Computed values

## MnCu6Zn in #12
r²SCAN with spin–orbit coupling results
μ_orb of Mn (spins ∥ b): 0.011 μB
μ_orb of Mn (spins ∥ [1 0 −0.18]): 0.011 μB

## Ir4SiP in #123
r²SCAN results
principal EFG component Vzz at the Ir site: 2.77 ×10²¹ V/m²
electric field gradient asymmetry η at the iridium nucleus: 0.96
magnitude of CQ(Ir): 54.7 MHz
position of the highest-frequency peak in the iridium NQR spectrum: 31.3 MHz

## BaMnPtO6 in #149
r²SCAN results
per-axis rms displacement of Ba atoms from equilibrium at 0 K: 0.039 Å
per-axis rms displacement of Mn atoms from equilibrium at 0 K: 0.038 Å
per-axis rms displacement of Pt atoms from equilibrium at 0 K: 0.028 Å
per-axis rms displacement of O atoms from equilibrium at 0 K: 0.057 Å

## Cr5MnIr6 in #71
r²SCAN results
principal EFG component Vzz at the Mn site: -0.80 ×10²¹ V/m²
electric field gradient asymmetry η at the manganese nucleus: 0.36
magnitude of CQ(Mn): 6.41 MHz
position of the highest-frequency peak in the manganese NQR spectrum: 1.88 MHz

## copper(I) tetrathiophosphate in #121
GW (G₀W₀@r²SCAN) results
theoretical direct band gap: 2.16 eV
theoretical Eg (with SOC): 2.01 eV
theoretical smallest direct gap including spin–orbit coupling (SOC): 2.14 eV

## MnFe2 in #63
r²SCAN with spin–orbit coupling results
μ_orb of Mn (spins ∥ c): 0.002 μB
μ_orb of Mn (spins ∥ b): 0.002 μB

## BaScPd in #129
r²SCAN results
magnetic moment: 0.00 Bohr magnetons per atom

## Ni14CuZn in #38
r²SCAN with spin–orbit coupling results
magneto-crystalline anisotropy energy density K_MCA: 0.020 MJ/m³
magnetic anisotropy ΔE: 0.0016 meV per magnetic atom

## CuPN2 (110) with a SrZrN2 (10-14) overlayer
r²SCAN+rVV10 results
interface dipole barrier: -2.55 eV

## Ti2IrGa in #65
r²SCAN results
principal EFG component Vzz at the Ir site: 8.59 ×10²¹ V/m²
electric field gradient asymmetry η at the iridium nucleus: 0.93

## Mg2AgAuGa in #11
r²SCAN results
principal EFG component Vzz at the Au site: 11.4 ×10²¹ V/m²
electric field gradient asymmetry η at the gold nucleus: 0.11
magnitude of CQ(Au): 151 MHz
position of the highest-frequency peak in the gold NQR spectrum: 75.5 MHz

## zinc-blende SnGe, XPS Sn 3d5/2 signal
HSE results
binding energy relative to the Fermi level: 482.58 eV

## gold(II) sulfate in #2
r²SCAN+rVV10 results
square root of the a-axis mean-square displacement of O at 298 K: 0.137 Å
O rms displacement from equilibrium along b, ⟨u_b²⟩^(1/2), at 298 K: 0.147 Å
rms thermal displacement of O atoms parallel to c at 298 K: 0.148 Å

## TiVCu4Zn2 in #123
r²SCAN results
mean spins by Hirshfeld partitioning (V): 1.71 μB

## TlCr2Se4 in #10
r²SCAN with spin–orbit coupling results
μ_orb of Tl (spins ∥ b): 0.004 μB
μ_orb of Tl (spins ∥ [1 0 0.09]): 0.004 μB

## F-43m BAs(111)B on F-43m BeS(111)A, fit 4
r²SCAN+rVV10 with HSE06 band edges results
remark: not checked against measurements
CBO (BAs − BeS): -0.41 eV

## CaCuIrO5 in #1
r²SCAN results
square root of the a-axis mean-square displacement of Ca at 298 K: 0.084 Å
Ca rms displacement from equilibrium along b, ⟨u_b²⟩^(1/2), at 298 K: 0.088 Å
rms thermal displacement of Ca atoms parallel to c at 298 K: 0.109 Å
square root of the a-axis mean-square displacement of Cu at 298 K: 0.090 Å
Cu rms displacement from equilibrium along b, ⟨u_b²⟩^(1/2), at 298 K: 0.080 Å
rms thermal displacement of Cu atoms parallel to c at 298 K: 0.081 Å

## Mg8Cu2Au in #12
r²SCAN results
principal EFG component Vzz at the Au site: -7.70 ×10²¹ V/m²
electric field gradient asymmetry η at the gold nucleus: 0.85

## FeNiPt2 in #123
r²SCAN results
principal EFG component Vzz at the Ni site: -0.42 ×10²¹ V/m²
magnitude of CQ(Ni): 1.65 MHz
position of the highest-frequency peak in the nickel NQR spectrum: 0.826 MHz

## Hf3IrAl3Si2 in #189, 193Ir Mössbauer effect
r²SCAN results
quadrupole splitting ΔEQ of Ir: -0.43 mm/s
principal EFG component Vzz at the Ir site: -2.76 ×10²¹ V/m²
electric field gradient asymmetry η at the iridium nucleus: 0.00

## antimony tritelluride in #12, hole-type charge carriers
HSE06 with spin–orbit coupling results
thermoelectric power at room temperature and a carrier density of 1e+21 cm⁻³: 28 μV K⁻¹

## NbWIr2 in P4/mmm
r²SCAN results
principal EFG component Vzz at the W site: 2.63 ×10²¹ V/m²

## InAl3N4 in #8
r²SCAN results
orientation-averaged linear expansion coefficient α(300 K): 3.6 ppm/°C
mean CLTE, 300 K to 1000 K: 5.3 ppm/°C
fully quasi-harmonic thermal expansion coefficient at room temperature: 3.6 ppm/°C
mode-averaged Grüneisen parameter ⟨γ⟩ at room temperature: 0.85
isochoric temperature derivative of pressure at room temperature: 2.0 MPa/K
zero-point lattice expansion ΔV/V: 0.75 % of volume

## C11H8BrHgI2N3O in C2/m
r²SCAN+rVV10 results
principal EFG component Vzz at the Hg site: -37.4 ×10²¹ V/m²
electric field gradient asymmetry η at the mercury nucleus: 0.81
magnitude of CQ(Hg): 350 MHz
position of the highest-frequency peak in the mercury NQR spectrum: 193 MHz
electric field gradient asymmetry η at the oxygen nucleus: 0.07